Simulation summary

| crystal | space group | system | method | result |
|---|---|---|---|---|
| chalcopyrite MgGeP₂ | - | Be-on-Ge substitution, 1 in 8 | r²SCAN | a-axis length 5.727 Å; doped-site bond distance d_avg, averaged over the 4 nearest neighbours 2.185 Å; relative change in mean atomic volume -1.427 % |
| DyTlSe2 | R-3m | (11-20) surface, 4.1 Å film | PBEsol | average nearest-neighbor distance 2.796 Å; vertical distance between the film's topmost and bottommost nuclei 2.090 Å; separation of the closest pair of atoms 2.703 Å |
| MnPd₂Ga | P4/mmm | neutral missing Ga atom, 32-atom cell | PBEsol | average outward movement of the atoms coordinating the defect site -0.020 Å; greatest distance moved by any host atom 0.107 Å |
| LaCrCl6 | Fm-3m | - | RS-DDH | net spin moment 0.4 Bohr magnetons per atom |
| hcp Co | P63/mmc | Ir substituting for Co, 1 in 36 | r²SCAN | density of states N(E) averaged over approximately E_F ± 0.4 eV 0.832 states/eV per atom; spin polarisation near the Fermi level -66.47 %; total spin moment per cell 60.98 μB; maximum atom-resolved spin moment 1.838 μB |
| hexagonal GdInO₃ | - | Ba-on-Gd substitution (site 2 of 2), 1 in 6 | r²SCAN | total spin moment per cell 34 μB; maximum atom-resolved spin moment 6.922 μB |
| Ni3Al2 | Fdd2 | - | r²SCAN | a-axis length 8.430 Å; lattice constant b 11.90 Å; lattice constant c 4.601 Å |
| ordered Hf₀.₅Zr₁.₅N | Cmmm | neutral missing N atom (site 3 of 3), 24-atom cell, from the pure elements | PBEsol | formation energy E_f 4.4 eV |
| Ga2Se3 | C2/m | sheet, 2 layers | rVV10 | electron affinity (EA) 4.5 eV |
| YbPt₂B | P6₂22 | (11-20) facet, 6.2 Å film | HSE06 | work function 3.9 eV |
| Co₃Pt₄Ni | I4/mmm | (1 0 0) facet, 5.7 Å film | PBEsol | surface formation energy 2.6 J m⁻² |
| Mg₂NiAg | Fm-3m | Cu-on-Ag substitution, 1 in 8 | r2SCAN+rVV10 | density of states N(E) averaged over approximately E_F ± 0.4 eV 0.406 states/eV per atom |
| ordered Ge₀.₇Si₀.₃ | Cm | neutral Si-on-Ge antisite defect (site 4 of 7), 30-atom cell, Si-rich | PBEsol | formation energy E_f 0.0 eV |
| Ti₂PtAgAl₂ | P-6m2 | (11-20) facet, 4.4 Å film | HSE03 | density of states N(E) averaged over approximately E_F ± 0.2 eV 1.050 states/eV per atom |
| AgSnMnTe₃ | P2₁/m | - | PBEsol | V/N 25 Å³ per atom |
| TiTaSi | P4/nmm | (1 0 0) facet, 10.7 Å film | PBEsol | work function 4.1 eV |